La2CuO4 (lanthanum cuprate) [Cmce]; r2SCAN meta-GGA; crystallographic density D_x 7.02 g/cm³; signed distance to the hull of all other phases (positive above) 32 meV per atom; DOS at the Fermi level 0.15 per eV per atom [experiment: density = 7.03 g/cm³ (single crystal, annealed in N2)]
Y3Te4 [Pbam]; r²SCAN+rVV10; crystallographic density D_x 5.51 g/cm³; signed distance to the hull of all other phases (positive above) 25 meV per atom; cohesive energy 4.95 eV/atom; DOS at the Fermi level 0.26 per eV per atom
Cu2GaInSe4 [I-42m]; r2SCAN meta-GGA; crystallographic density D_x 5.64 g/cm³; signed distance to the hull of all other phases (positive above) 4 meV per atom; cohesive energy 3.46 eV/atom
SSn3 [Pmm2]; r²SCAN+rVV10; crystallographic density D_x 6.07 g/cm³; signed distance to the hull of all other phases (positive above) 106 meV per atom; cohesive energy 3.49 eV/atom; DOS at the Fermi level 0.34 per eV per atom